Simulation summary

- Li2ZrTeO6 in No. 146: DD-r²SCANH with spin-orbit coupling excess of the least direct gap over the band gap by DD-r2SCANH 0.36 eV
- Sr4SnN4 in No. 2: DD-r²SCANH with spin-orbit coupling excess of the least direct gap over the band gap by DD-r2SCANH 0.10 eV